First-principles data

At the LAK on r2SCAN geometries level, a Zn atom (bonded to 5 O; 3.36 Å from the defect) at interstitial H (charge -1; as H on metal; nearest metals Zn at 1.7 Å, In at 1.9 Å, Zn at 2.6 Å, Zn at 3.4 Å and Ga at 3.4 Å) in InGaZnO$_{4}$ in the amorphous phase (remark: such values missed their lab check; a learned potential made the glass; usually not the lowest form at this charge) shows a quadrupole coupling C_Q of ⁶⁷Zn of 5.3 MHz.